Computed values

| Crystal | Space group | Functional | Computed electronic band gap [eV] |
|---|---|---|---|
| LaInTe2 | R3m | mBEEF | 1.23 |